Computed values

CuPt-ordered Ga2AsP (R3m) / hybrid DFT (HSE06) / calculated minimum vertical gap between the valence and conduction bands: 1.86 eV [experimental value: GaP0.5As0.5 (alloy, F-43m): smallest direct gap 2.04 eV (polycrystal, 1e+17 carriers per cm³, 300 K, electroreflectance)]
Na3TaNb2O6 (P-6m2) / hybrid DFT (HSE06) / calculated minimum vertical gap between the valence and conduction bands: 2.21 eV
CuScTe2 (I-42d) / HSE06+D3 / calculated minimum vertical gap between the valence and conduction bands: 2.00 eV / calculated SOC-corrected band gap: 1.76 eV / volumetric mass density: 5.18 g/cc / ΔE vs. competing phases: 264 meV atom⁻¹
NaGeNbO₅ (Cc) / hybrid DFT (HSE06) / calculated minimum vertical gap between the valence and conduction bands: 4.74 eV / calculated SOC-corrected band gap: 4.73 eV
NaGeSi₂As₃ (P6₃) / hybrid DFT (HSE06) / calculated minimum vertical gap between the valence and conduction bands: 0.77 eV / calculated SOC-corrected band gap: 0.49 eV
LiGaSi₂As₄ (I-42m) / hybrid DFT (HSE06) / calculated minimum vertical gap between the valence and conduction bands: 1.20 eV / volumetric mass density: 4.19 g/cc / ΔE vs. competing phases: 58 meV atom⁻¹
Pb₃MoO₆ (Pnma) / hybrid DFT (HSE06) / calculated minimum vertical gap between the valence and conduction bands: 3.80 eV / volumetric mass density: 7.03 g/cc / ΔE vs. competing phases: 25 meV atom⁻¹
NaLi₂ErO₃ (P2₁/c) / hybrid DFT (HSE06) (remark: 4f levels left out) / calculated minimum vertical gap between the valence and conduction bands: 6.31 eV
ammonium fluoride (P6₃mc) / hybrid DFT (HSE06) / calculated minimum vertical gap between the valence and conduction bands: 8.04 eV
Sn4GePI (I-4) / r²SCANh / calculated minimum vertical gap between the valence and conduction bands: 0.22 eV / volumetric mass density: 5.42 g/cc / ΔE vs. competing phases: 107 meV atom⁻¹
CdS (R3m) / hybrid DFT (HSE06) / calculated minimum vertical gap between the valence and conduction bands: 2.14 eV [experimental value: CdS (P63mc): band gap 2.4 eV (bulk)]
BaCaYInTe₄ (P2/m) / hybrid DFT (HSE06) / calculated minimum vertical gap between the valence and conduction bands: 1.82 eV
bismuth oxide (R-3c) / hybrid DFT (HSE06) / calculated minimum vertical gap between the valence and conduction bands: 3.83 eV / calculated SOC-corrected band gap: 3.14 eV / volumetric mass density: 9.47 g/cc / ΔE vs. competing phases: 61 meV atom⁻¹ [experimental value: Bi2O3 (phase not stated): density 9.044 g/cm³ (from fused basic nitrate); Bi2O3 (α): band gap 2.85 eV (indirect); Bi2O3 (β, tetragonal, P-421c): band gap 2.58 eV]
Lu₂Be₂CoGaO₈ (P2₁/c) / hybrid DFT (HSE06) / calculated minimum vertical gap between the valence and conduction bands: 4.65 eV / calculated SOC-corrected band gap: 4.41 eV
AlNOF4 (Cmcm) / hybrid DFT (HSE06) / calculated minimum vertical gap between the valence and conduction bands: 4.55 eV
PtSnO₄ (Cmmm) / hybrid DFT (HSE06) / calculated minimum vertical gap between the valence and conduction bands: 1.44 eV